| formula | space group | theory | resistivity times mean free path along worst axis [×10⁻¹⁶ Ω m²] |
|---|---|---|---|
| Ca2Pd4GaAl3 | P-4m2, #115 | r2SCAN | 22.7 |